In4SeS3 [Pmn21] was studied in r2SCAN+rVV10, where its hole mass along the a-axis equals 0.73 m_0, its effective mass of holes in the b direction equals 1.0 m_0 and its hole eff. mass (c direction) equals 2.6 m_0.
SnB12H12 [C2/c] was studied in r²SCAN, where its m*_h (6° off [10−1]) equals 1.0 m_0, its m_h* (28° from a*) equals 3.5 m_0 and its effective mass of holes in the b direction equals 9.2 m_0.
rhombohedral TbLiSe2 [R-3m, rhombohedral] was studied in r²SCAN, where its in-plane (ab) hole effective mass equals 1.9 m_0 and its hole eff. mass (c direction) equals 0.35 m_0.
orthorhombic Mn3MgSe4 [Pmn2_1, orthorhombic] was studied in r2SCAN+rVV10, where its hole eff. mass (c direction) equals 0.41 m_0, its hole mass along the a-axis equals 2.2 m_0 and its effective mass of holes in the b direction equals 3.4 m_0.
orthorhombic CuLaBaTe2S [Cmcm, orthorhombic] was studied in r2SCAN+rVV10, where its hole mass along the a-axis equals 0.42 m_0, its effective mass of holes in the b direction equals 0.74 m_0 and its hole eff. mass (c direction) equals 3.9 m_0.
triclinic WHgCl4 [P-1, triclinic] was studied in r2SCAN+U+rVV10, where its m*_h (10° off [111]) equals 1.8 m_0, its m*_h (8° off [01−1]) equals 4.0 m_0 and its m_h* (26° from a*) equals 21 m_0.
orthorhombic FeOF [Pmmn, orthorhombic] was studied in r2SCAN+U+rVV10, where its effective mass of holes in the b direction equals 1.9 m_0, its hole mass along the a-axis equals 5.2 m_0 and its hole eff. mass (c direction) equals 9.0 m_0.
tetragonal PbSbSe2F [P4/nmm, tetragonal] was studied in r2SCAN+rVV10, where its in-plane (ab) hole effective mass equals 0.041 m_0 and its hole eff. mass (c direction) equals 9.1 m_0.